Computed values

Crystal	Symmetry	Functional	Result
Eu₅O₄(SeO₃)₂I₃	C2/m, #12	DFT (r2SCAN)	electrons per atom (filled shells, I 5p) 5.3; band centre from the Fermi level (filled shells, I 5p) -1.26 eV; electrons per atom (filled shells, O 2p) 4.8; band centre from the Fermi level (filled shells, O 2p) -3.16 eV
Ca₂Ni₃PdSn₄	P4̄m2, #115	DFT (r2SCAN)	electrons per atom (filled shells, Sn 5p) 3.1; band centre from the Fermi level (filled shells, Sn 5p) -2.95 eV